ReSTe in P-6m2, #187 by LDA (VWN) → theoretical band gap 0.00 eV
SiGe in I-4m2 by PBEsol+SOC → theoretical band gap 0.00 eV [expt.: Si0.5Ge0.5 (alloy, amorphous): optical gap = 1.43 eV (film, hydrogenated a-Si,Ge:H, about 50 at.% Ge, magnetron sputtered, Tauc plot)]
Nb2CPb in P6_3/mmc, #194 by DFT (LDA) → theoretical band gap 0.00 eV
GaAl5PAs5 in Cm, #8 by HSE06@PBE → theoretical band gap 2.05 eV
CoNi3Si4 in R3, +2% biaxial strain in the (0001) plane, other dimensions held by DFT-r2SCAN → theoretical band gap 0.00 eV
Y2AgGa in P4/mmm, #123 by DFT-PBEsol → theoretical band gap 0.00 eV
InGaPAs in R3m, #160 by DFT-HSE06 → theoretical band gap 1.18 eV
Ba2CaTi3O9 in Amm2, #38, under biaxial strain of +0.75% in the (001) plane by DFT-PBE → theoretical band gap 2.30 eV
MnBi in P63/mmc, -1.2% biaxial strain in the (0001) plane by rVV10 → theoretical band gap 0.00 eV [expt.: unstrained MnBi (low-temperature phase, NiAs type, P63/mmc): band gap = 0 eV (metallic, no gap)]
cubic potassium aluminate by DFT (LDA) → theoretical band gap 2.77 eV
ZrSi7C8 in Pm, #6 by TPSS → theoretical band gap 1.37 eV
CdMnSe2 in Cm, #8 by DFT-HSE06 → theoretical band gap 2.35 eV
Sn2Si3C4Ge in P3m1, #156, -2.25% equibiaxial strain in (0001), other strain components zero by DFT-PBEsol → theoretical band gap 0.00 eV
Ba2Si3Ge in C222, #21 by DFT-PBE → theoretical band gap 0.00 eV
W2SSe3 in P3m1, +1.5% uniaxial strain along [1-100] by DFT-HSE06 → theoretical band gap 1.31 eV
InGa3Se3S in P3m1, #156, P = 1.5 GPa by GW (G0W0@PBEsol) → theoretical band gap 1.44 eV
InLiO in P4/mmm, +1.5% biaxial strain in the (110) plane by rSCAN → theoretical band gap 0.00 eV
CoBC in P-6m2 by SCAN → theoretical band gap 0.00 eV
CdZnGa4O8 in F-43m, on the lattice of CdZnIn4O8 by DFT-PBE → theoretical band gap 0.76 eV
Hg2Cd2SeSTe2 in Pmm2, #25, under biaxial strain of +1% in the (001) plane by DFT (LDA) → theoretical band gap 0.00 eV
aluminum sulfide in Cc, #9 by DFT-PBE → theoretical band gap 2.88 eV [expt.: Al2S3 (P61): band gap = 4.1 eV]
Ba2AlTaO6 in P4/mmm, -1% biaxial strain in the (001) plane by HSE06@PBE → theoretical band gap 2.77 eV
TiSi2O6 in C222, #21, under biaxial strain of -2% in the (001) plane by r²SCAN0 → theoretical band gap 6.95 eV
SnGe3O8 in C2/m, #12 by HSE06@PBE → theoretical band gap 2.60 eV
TiReS4 in P-6m2, #187, P = 4 GPa by revPBE → theoretical band gap 0.00 eV
Ba2TiVS6 in P-3m1, #164, under biaxial strain of +0.75% in the (0001) plane by DFT-PBE → theoretical band gap 0.00 eV
NaBiF2Br2 in P4mm, #99, under biaxial strain of +2% in the (001) plane by DFT-HSE06 → theoretical band gap 2.62 eV
antifluorite sodium oxide by DFT-PBE → theoretical band gap 2.02 eV
SnF2 in P41212 by GLLB-SC → theoretical band gap 5.33 eV
CrMn3Te4 in C2/m, #12 by optB88-vdW → theoretical band gap 0.00 eV
SnGeSSe3, 2D sheet by DFT-r2SCAN → theoretical band gap 0.60 eV
α-quartz GeO2 in P3221 by GW (G0W0@PBE) → theoretical band gap 5.97 eV [expt.: band gap = 6.6 eV (hexagonal, quartz type)]